Simulation summary

[PBEsol on rescaled r2SCAN geometries] titanium disilicide (space group Fddd), unsupported (111) film with a thickness of 1.24 nm, made, cell setting a shortest and c longest, 20 layers thick, Si termination top and bottom with the cut 0.28 Å above the next Si layer, ordered adsorbed O at 4.4 nm⁻² on the top side only, 300 K, current flowing along [10-1] (remark: not checked against measurements; partly reconstructed from the ideal cut; for the clean film: partly reconstructed from the ideal cut): ratio to the clean film's ballistic conductance (along the same crystal direction) = 0.928
[PBEsol on rescaled r2SCAN geometries] scandium trialuminide (space group Pm-3m), unsupported (111) film with a thickness of 0.71 nm, made, 3 layers of atoms, upper face decorated with ordered oxygen adatoms (3.5 nm⁻²), J ∥ [1-21], T = 300 K (remark: not checked against measurements; for the clean film: very sensitive to the Fermi level): ratio to the clean film's ballistic conductance (along the same crystal direction) = 1.39
[RPBE on rescaled r2SCAN geometries] Rh (space group Fm-3m), free-standing 3.08 nm thick (111) film, 14 atomic layers, with 8 O atoms/nm² adsorbed in an ordered layer on the top face, 300 K, current along [10-1] (remark: not checked against measurements; for the clean film: functionals differ widely on its moments): ratio to the clean film's ballistic conductance (along the same crystal direction) = 0.840